Computed values

1. N2H4 on O-precovered Ru(10-15) (8.9 O/nm²), periodic surface cell of 1.35 square nanometres: rev-vdW-DF2 (remark: the layer rearranges into a higher form than its reference, and a lower one may exist; the search may have missed a lower arrangement of the layer) shortest adsorbate-to-substrate N–Ru bond distance 2.16 angstrom, largest N-H bond length inside the adsorbate 1.06 angstrom, d(N–N) in the adsorbate 1.46 angstrom